Simulation summary

DFT-PBEsol predicts that K7NaO4 in P-43m has a mean atomic volume of 20.5 Å³/atom.

PBE0 gives GaSb-I (ε_[111] = +1.5%, uniaxial) a theoretical VBM–CBM gap of 1.41 eV. When unstrained GaSb (cubic, F-43m) is measured, the band gap is 0.72 eV (300 K).

PET-OMAD-S (machine-learned potential) gives β-cristobalite SiO2 in I-42d (-4.5% biaxial (110) strain at constant perpendicular cell length) a strain energy per atom of 15.51 meV/atom and an avg. in-plane stress (+ = tension) of -3.830 GPa.

DFT (r2SCAN) gives Nb3MoN4 in P-6m2 a lowest Γ-point phonon frequency excluding acoustic modes (imaginary reported as negative) of 120.7 cm^-1.

B3LYP predicts that B2NP in P-4m2 (ε_[001] = +4.5%, uniaxial) has a theoretical Eg^dir of 2.387 eV.

vdW-DF2 gives ZrTaSi in Ima2 a density of states N(E) averaged over approximately EF ± 0.2 eV of 0.584 states/eV per atom.

LDA (VWN) predicts that BaAlGeH in P3m1 has a theoretical VBM–CBM gap of 0.66 eV.

PET-OMAD-S (machine-learned potential) gives InB2N3 in P3m1 a B0 of 224 GPa.